DFT results

compound, symmetry, method, calculated band gap [eV]
Li5Cr8Mo3O19, P1, PBE0, 3.44
LaAuSi, #194, r2SCAN meta-GGA, 0.00